Within optB88-vdW//rev-vdW-DF2, the reaction Ru(acac)2(CO)2(g) + 2 O3(g) → Ru(s) + 12 CO(g) + 7 H2(g) (acac: acetylacetonate) (remark: this method missed its lab check, putting depositions too far uphill) is found to have an electronic reaction energy of 0.76 eV, a reaction free energy with each gas at 1 bar (200 °C) of -12.33 eV, a reaction free energy with each gas at 1 bar (300 °C) of -14.63 eV and a reaction free energy with each gas at 1 bar (400 °C) of -16.92 eV.
Within RPBE//rev-vdW-DF2, the reaction Mo(C6H6)2(g) + 6 O2(g) → Mo(s) + C6H6(g) + 6 CO2(g) + 3 H2(g) (remark: this method missed its lab check, putting depositions too far uphill) is found to have an electronic reaction energy of -25.07 eV, a reaction free energy with each gas at 1 bar (200 °C) of -27.14 eV, a reaction free energy with each gas at 1 bar (300 °C) of -27.51 eV and a reaction free energy with each gas at 1 bar (400 °C) of -27.88 eV.